{"formula": "an O vacancy near the interface of SiO2 on Si(001)", "case": "0.0 Å into the Si from interface 1, total charge +1, reaction: Si-H-Si → Si-Si + H on a nearby anion", "xc": "HISS", "remark": "one path at one site in one model; not checked against measurements", "ΔE_rxn [eV]": 0.34}
{"formula": "Si dangling bond with two C back-bonds and one N back-bond near the nitridated SiO2/4H-SiC(11-20) interface", "case": "0.6 Å into the 4H-SiC from interface 1, total charge 0, reaction: Si• + H2 → Si-H + H", "xc": "r²SCAN+rVV10", "remark": "one path at one site in one model; the same calculation in HSE06 missed its lab check", "ΔE_rxn [eV]": 0.54}
{"formula": "Si2=N• dangling bond near the Si3N4/polar GaN interfaces", "case": "2.7 Å into the amorphous Si3N4 from interface 1, the Ga face, (0001), of GaN against Si3N4, total charge 0, reaction: N-H + H′2 → N-H′ + HH′", "xc": "r²SCAN+rVV10", "remark": "one path at one site in one model; the bonds that change differ from those named; not checked against measurements", "ΔE_rxn [eV]": -1.09}